Computed values

## Pd3 Sr1 [R-3m, rhombohedral]
DFT-r2SCAN results
width of the hyperbolic region: 0.00 eV
mean interband ε″ (800–2500 nm): 34